First-principles data

According to PET-OMAD-S (machine-learned potential), the point defect V_{Pt}[0] in Pt2Zr2Mg in P4/mbm, No. 127 (30-atom cell, chemical potentials of the pure elements) has an energy of formation of 2.80 eV.
At the HSE06 hybrid DFT level, the point defect Sb_{As} (next to 2 Si) in Ba3Si2As4 in C2/c, No. 15 (1 out of 16) shows a theoretical maximum gap around the Fermi energy of 1.349 eV and a theoretical occupied-unoccupied gap of 1.349 eV.
According to r2SCAN meta-GGA, GaNi2Y in P63/mmc, No. 194 has a mean atomic volume of 16.3 Å3/atom.
According to r2SCAN meta-GGA, the point defect Sn_{Si} (site 2 of 2) in Pt10GeSi4 in P-1, No. 2 (1 out of 8) has a substitution energy E_sub of 0.98 eV.
According to HSE12, a Ga2Cu2MgSr(11-20) slab in P-3m1, No. 164 (8.5 Å thick layer) has a DOS within ~0.2 eV of EF of 0.324 states/eV per atom.
At the rSCAN level, MgHgGePbP4 in I-4, No. 82 shows a formation energy of -0.10 eV/atom.
At the r2SCAN+SOC level, Cl substituting for Te in Sc2TeSe in P63/mmc (1 in 8) shows a DOS within ~0.4 eV of EF of 0.506 states/eV per atom.
According to PET-OMat-S (machine-learned potential), Al3Ni2IrY3 in P-62m, No. 189 has a lowest zone-centre optic mode frequency (negative when imaginary) of 92.16 cm⁻¹.
According to r2SCAN meta-GGA, an Al3InP3Sb(11-20) slab in R3m, No. 160 (8.1 Å thick layer) has an electron affinity (EA) of 4.06 eV.
At the DFT (PBEsol) level, the point defect H_{i}[0] in SrTeO4 in I41/a, No. 88 (supercell of 24 atoms) (remark: doubtful: it relaxed to a cell whose proportions differ from the given one's by over 8%) shows a net spin magnetisation per cell of 0.928 μ_B and a maximum local spin moment of 0.161 μ_B.
At the MACE-MPA-0 (machine-learned potential) level, Al4Au4Y3Sr in Pm, No. 6 shows a transverse sound velocity vt of the polycrystalline aggregate of 1.944 km/s and a θD from the mean sound velocity of 231.9 K.
According to optB88-vdW, SrBa2B2O6 in R-3m, No. 166 has a theoretical maximum gap around the Fermi energy of 3.543 eV and a theoretical occupied-unoccupied gap of 3.543 eV.
At the DFT (PBEsol) level, a TiAl3-type Pd3V(100) slab (3.8 Å thick layer) (remark: not the ground state) shows a theoretical band gap of 0.00 eV.
According to PET-OMat-S (machine-learned potential), BiAu8In4Sb3 in Fmm2, No. 42 has a Hill shear modulus of 13.71 GPa, a VRH Young's modulus of 38.53 GPa, a largest normal-mode wavenumber at the simulation cell's Brillouin-zone center of 158.7 cm⁻¹, a ΔH_mix relative to InAu2Bi (Pmma) and InAu2Sb (Pmma) of -1.906 meV/atom, a Poisson's ratio (Hill) of 0.405 and a longitudinal sound velocity vl (polycrystalline) of 2.767 km/s.
According to DFT (PBEsol), a slab cut parallel to the (100) plane of NiBaO2 (thickness ~14 Å, Se replacing the outermost O atoms) has a work function of 3.73 eV.
According to DFT-LDA, a Cd2KCsP2(11-20) slab in P-3m1, No. 164 (8.8 Å thick layer) has a theoretical band gap of 0.85 eV.